Calculated properties

| Formula | System | Theory | Remark | Result |
|---|---|---|---|---|
| amorphous GeSe2 | reaction Ge-Se + H2O → Ge-OH + H-Se of one molecule with one Ge-Se bond, at one 2.41 Å bond picked for a low transition state, with the attacked Ge bonded to 4 Se, and the leaving Se to 2 Ge at an angle of 108° to the bond, before the molecule comes | r2SCAN+rVV10 | a learned potential made the glass | Bader atomic charge Q of the attacked germanium centre 0.99 e; QTAIM charge of the leaving Se atom -0.54 e |
| amorphous GeSe | reaction Ge-Ge + CH3OH → Ge-OCH3 + H-Ge of one molecule with one Ge-Ge bond, at one 2.52 Å bond picked for a low transition state and for a low product, with the attacked Ge bonded to 3 Se and 1 Ge, and the leaving Ge to 2 Se and 2 Ge at angles of 96°, 102° and 140° to the bond, with the molecule beside it, before it reacts | r2SCAN+rVV10 | a learned potential made the glass | Bader atomic charge Q of the attacked germanium centre 0.78 e; QTAIM charge of the leaving Ge atom 0.50 e; q$_{Bader}$(O of the molecule) -1.20 e; Bader charge of the transferred hydrogen 0.59 e |